[Boltzmann equation in r2SCAN+U] trirutile nickel tantalate, temperature: 300: average phonon linewidth-to-frequency ratio at room temperature from the Boltzmann transport equation with r2SCAN+U = 3.30 %, coherence fraction κ_C/κ_L at room temperature (r2SCAN+U, BTE) = 9.00 %
[Boltzmann equation in r2SCAN+U] Mg4NiO5 in No. 166, temperature: 300: average phonon linewidth-to-frequency ratio at room temperature from the Boltzmann transport equation with r2SCAN+U = 0.86 %, coherence fraction κ_C/κ_L at room temperature (r2SCAN+U, BTE) = 2.54 %
[Boltzmann equation in r2SCAN+U] Ag3NiCoMnO6 in No. 5, temperature: 300: average phonon linewidth-to-frequency ratio at room temperature from the Boltzmann transport equation with r2SCAN+U = 0.70 %, coherence fraction κ_C/κ_L at room temperature (r2SCAN+U, BTE) = 1.37 %
[Boltzmann equation in r2SCAN+U] NiPd(BO3)2 in No. 148, temperature: 300: average phonon linewidth-to-frequency ratio at room temperature from the Boltzmann transport equation with r2SCAN+U = 0.80 %, coherence fraction κ_C/κ_L at room temperature (r2SCAN+U, BTE) = 0.84 %